Computed values

DFT (PBE) run on Ni (I4/mmm), Zn substituting for Ni, under +1.5% of biaxial strain in the (001) plane, 12.5% Zn finished: lattice parameter a = 2.525 Å, unit cell dimension c = 3.510 Å, average distance from the dopant site to its 12 nearest neighbors = 2.511 Å, relative change in mean atomic volume = 1.647 %
DFT (PBEsol) run on Ru₉Nb₂Ta (P3̄m1, No. 164) finished: lattice parameter a = 5.446 Å, unit cell dimension c = 6.674 Å, volumetric mass density = 12.37 g/cm^3, avg. NN distance r_NN = 2.722 Å, Nb–neighbour distance averaged over the 12 closest atoms = 2.723 Å
DFT-LDA run on Cu₂OSe (C2, No. 5) finished: lattice parameter a = 4.446 Å, lattice constant b = 4.427 Å, unit cell dimension c = 5.759 Å
rev-vdW-DF2 run on TaWS4 (P-6m2), Nb substituting for W, 1 in 4 finished: lattice parameter a = 3.269 Å, unit cell dimension c = 12.22 Å, average distance from the dopant site to its 6 nearest neighbors = 2.466 Å, relative change in mean atomic volume = 1.131 %
DFT-LDA run on ReTa (Cmmm, No. 65) finished: lattice parameter a = 3.143 Å, lattice constant b = 4.508 Å, unit cell dimension c = 4.407 Å, volumetric mass density = 19.53 g/cm^3, avg. NN distance r_NN = 2.706 Å, shortest interatomic contact = 2.706 Å
DFT (PBEsol) run on Al₃Mg₂La (P6/mmm, No. 191), Cu_Mg, site fraction 1/12 finished: lattice parameter a = 5.676 Å, unit cell dimension c = 4.542 Å, average distance from the dopant site to its 6 nearest neighbors = 2.684 Å, relative change in mean atomic volume = -1.737 %
DFT (PBEsol) run on Al5AsSb4 (R3m) finished: lattice parameter a = 4.295 Å, unit cell dimension c = 52.61 Å, volumetric mass density = 4.130 g/cm^3, avg. NN distance r_NN = 2.604 Å, shortest interatomic contact = 2.470 Å
DFT (PBE) run on Ba2TiSnO6 (Pmm2) finished: lattice parameter a = 4.098 Å, lattice constant b = 8.140 Å, unit cell dimension c = 4.179 Å
DFT (PBE) run on GaAlNAs (P3m1) finished: lattice parameter a = 3.559 Å, unit cell dimension c = 6.048 Å, volumetric mass density = 4.647 g/cm^3, avg. NN distance r_NN = 2.108 Å, shortest interatomic contact = 1.994 Å
DFT (PBEsol) run on Al₄CuRu (I422, No. 97), Zn_Cu, site fraction 1/4 finished: lattice parameter a = 5.980 Å, unit cell dimension c = 5.072 Å, average distance from the dopant site to its 10 nearest neighbors = 2.601 Å, relative change in mean atomic volume = 0.360 %
DFT (PBE) run on full-Heusler NbFe2Al (Fm-3m), Ta substituting for Nb, 1 in 8 finished: lattice parameter a = 5.907 Å, average distance from the dopant site to its 8 nearest neighbors = 2.558 Å, relative change in mean atomic volume = -0.007 %
DFT-LDA run on InGaAlAs3 (Cm) finished: lattice parameter a = 15.10 Å, lattice constant b = 4.048 Å, unit cell dimension c = 9.691 Å